DFT results

compound	symmetry	theory	formation enthalpy [eV/atom]
hexagonal LaAg2Al3	P6/mmm	DFT-r2SCAN	-0.4
Ti4Te5S	C2/m	DFT-r2SCAN	-0.9
orthorhombic Ca2MnB10	Pbam	DFT-r2SCAN	-0.4
La3Ir2Ge7	Cmmm	DFT-r2SCAN	-0.7
monoclinic LiPbAuS2	P2/c	DFT-r2SCAN	-0.7
orthorhombic ScNiRuZn	Pmmm	DFT-r2SCAN	-0.4
Sc3PtAu2	P4/mmm	DFT-r2SCAN	-1.0
triclinic IBr3Cl	P1	r2SCAN+rVV10	-0.1
Sr5Ga9	Cmcm	DFT-r2SCAN	-0.6
monoclinic C15H11BrF3NO2S	P21	r2SCAN+rVV10	-0.2
monoclinic C6H8Ag5N3O11S2	C2/m	r2SCAN+rVV10	-0.5
tetragonal Y2RuPd3Si4	P-4m2	DFT-r2SCAN	-1.0